Task: estimate the DFT (PBEsol) result for a (110) film of TaNiAl2 (about 8 Å thick (on the ordered crystal's own axes), with Ge for the outermost Al).
Answer: ⟨dNN⟩ 2.541 Å, distance between the outermost atomic planes 6.226 Å and nearest-neighbour separation between a substitutional atom and the host film 2.519 Å

Q: What does r2SCAN meta-GGA give for the (0 1 0) surface of Sc₄FeBi (C2/c) (12.4 Å thick)?
A: The DOS near EF (about ±0.2 eV) is 0.912 states/eV per atom.

Task: estimate the PET-OMat-S (machine-learned potential) result for MnRu4Ir (Pm).
Answer: B0 217 GPa

Q: What does HSE06 hybrid DFT give for the (0 1 0) surface of PbCd₂SeTe₂ (Cm) (11.3 Å thick)?
A: The γ_surf is 0.20 J m⁻².

Q: What does HISS give for the (110) surface of BaAg2SiSe2Te2 (Fmm2) (10.9 Å film)?
A: The calculated bandgap is 2.31 eV.

Q: What does r²SCAN+D3(BJ)-ATM give for YRhBC (P4/nmm)?
A: The DOS near EF (about ±0.4 eV) is 0.418 states/eV per atom.

Q: What does WC give for neutral antisite Sc on the Ag sublattice in Sc₄Pt₂PdAg (R3̄m) (32-atom supercell, elemental reference states) (remark: doubtful: it includes the strain energy of another functional's geometry)?
A: The E_f is 1.20 eV.

Task: estimate the r2SCAN meta-GGA result for the (1 0 0) surface of Sr₃Ga₄ (Immm) (8.6 Å thick).
Answer: DOS near EF (about ±0.2 eV) 0.617 states/eV per atom